## W₃MoTe₈ (P6₃/mmc, hexagonal)
HSE06 hybrid DFT results
computed energy gap: 1.4 eV